Simulation summary

## Sc5Ag4Si (space group P4/mmm)
PET-OMat-S (machine-learned potential) results
formation energy: -0.3 eV atom⁻¹

## AuAsO4 (space group C2/c)
PBEsol results
calculated smallest valence-to-conduction band gap at the same k-point: 1.990 eV

## tetragonal Nb4CrMoB4 (space group P4/m), on the lattice of Nb4CrCuB4
OFR2 results
calculated Eg: 0.0 eV

## Fe3Co2 (space group P-3m1), -4.5% biaxial strain in the (0001) plane
r2SCAN results
magnetic moment per atom: 2.4 μ_B/atom